crystal, system, method, remark, result
amorphous In-Zn mixed oxide with a molar In-to-Zn ratio of 1:3, "Zn atom (neighbours O at 1.89, 1.98, 2.03 and 2.06 Å; H at 1.98 Å; nearest metal Zn at 2.95 Å; 1.98 Å from the defect) at interstitial H (charge 0; as H on metal; nearest metals Zn at 1.8 Å, Zn at 2.0 Å, In at 2.3 Å, In at 3.0 Å and Zn at 3.1 Å)", LAK on r2SCAN geometries, a learned potential made the glass; the structure isn't a minimum in HSE06; this form is never the stable one in HSE06, local s spin magnetization inside the PAW sphere -0.007 electrons; α minus β p-electron population in the atom's PAW sphere -0.001 electrons; d-projected spin population within the atomic PAW sphere 0.031 electrons
low-density non-crystalline InGaZnO4 (mass density 5.24 g/cm³), "Zn atom (neighbours O at 1.86, 1.91, 2.02 and 2.24 Å; nearest metal Zn at 2.73 Å; 2.26 Å from the defect) at an O vacancy (charge +1; the missing O was bonded to 2 In and 2 Zn; nearest metals In at 1.8 Å, In at 2.1 Å, Zn at 2.2 Å, Zn at 2.3 Å and Ga at 3.4 Å)", LAK on r2SCAN geometries, a learned potential made the glass; this form is never the stable one in HSE06, local s spin magnetization inside the PAW sphere -0.003 electrons; α minus β p-electron population in the atom's PAW sphere 0.000 electrons; d-projected spin population within the atomic PAW sphere 0.011 electrons
"amorphous mixed oxide of indium, gallium and zinc in the atomic proportions 1:3:6", "Zn atom (neighbours O at 1.94, 1.98, 2.09, 2.18 and 2.27 Å; nearest metal Ga at 2.94 Å; 7.83 Å from the defect) at an O vacancy holding one H (charge 0; as H on metal; the missing O was bonded to 1 Ga and 3 Zn; nearest metals Ga at 1.8 Å, Zn at 1.9 Å, Zn at 2.2 Å, Zn at 2.7 Å and Zn at 3.3 Å)", LAK on r2SCAN geometries, a learned potential made the glass; this form is never the stable one in HSE06, local s spin magnetization inside the PAW sphere 0.002 electrons; α minus β p-electron population in the atom's PAW sphere 0.001 electrons; d-projected spin population within the atomic PAW sphere 0.001 electrons
amorphous In-Zn mixed oxide with a molar In-to-Zn ratio of 2:1, "In atom (neighbours O at 2.11, 2.12, 2.16, 2.19, 2.19 and 2.32 Å; nearest metal Zn at 2.97 Å; 3.42 Å from the defect) at interstitial H (charge 0; as H on metal; nearest metals Zn at 1.7 Å, In at 2.1 Å, Zn at 3.0 Å, Zn at 3.3 Å and In at 3.4 Å)", HSE06 on r2SCAN geometries, a learned potential made the glass; the structure isn't a minimum in HSE06; this form is never the stable one in HSE06, local s spin magnetization inside the PAW sphere -0.001 electrons; α minus β p-electron population in the atom's PAW sphere -0.001 electrons; d-projected spin population within the atomic PAW sphere 0.000 electrons
amorphous Ga-Zn mixed oxide with a molar Ga-to-Zn ratio of 5:1, "Ga atom (neighbours O at 1.84, 1.87 and 1.92 Å; nearest metal Ga at 2.98 Å; 1.61 Å from the defect) with the most spin in its sphere at an O vacancy (charge +1; the missing O was bonded to 2 Ga and 1 Zn; nearest metals Ga at 1.6 Å, Zn at 2.0 Å, Ga at 2.5 Å, Ga at 2.8 Å and Ga at 3.2 Å)", r2SCAN, a learned potential made the glass; this form is never the stable one in HSE06, local s spin magnetization inside the PAW sphere 0.150 electrons; α minus β p-electron population in the atom's PAW sphere 0.124 electrons; d-projected spin population within the atomic PAW sphere 0.003 electrons
"amorphous mixed oxide of indium, gallium and zinc in the atomic proportions 2:3:1", "O atom (neighbours Ga at 1.86 Å (which has 4 O), Zn at 1.93 Å (4 O), In at 2.11 Å (4 O); 2.98 Å from the defect) at an O vacancy (charge +1; the missing O was bonded to 1 In and 2 Ga; nearest metals Ga at 1.8 Å, In at 1.9 Å, Ga at 2.8 Å, Ga at 3.2 Å and Ga at 3.6 Å)", HSE06 on r2SCAN geometries, a learned potential made the glass; this form is never the stable one in HSE06, local s spin magnetization inside the PAW sphere 0.006 electrons; α minus β p-electron population in the atom's PAW sphere 0.058 electrons